Pd2ZnIn in Fm-3m, neutral Zn vacancy, 32-atom cell, from the pure elements by DFT (r2SCAN) -> formation energy E$_f$ 1.26 eV
AgCuAl$_2$S$_4$(100) in I-42m, 13.3 Å slab by r2SCAN+D3(BJ)-ATM -> γ$_{surf}$ 1.38 J/m^2